Compound, Case, Theory, Shortest Hf-N bond distance [Å], Maximum Hf–N bond length [Å], Shortest Hf-C bond distance [Å], Maximum Hf–C bond length [Å], Height h above the top non-H atom of the adsorbate-free slab [Å]
bare Cu(111), "Hf atom (bonded to 3 N and 5 C) of intact adsorbed HfCp(NMe2)3, coverage 0.67 per nm²", r2SCAN+rVV10, 2.12, 2.13, 2.55, 2.58, 3.0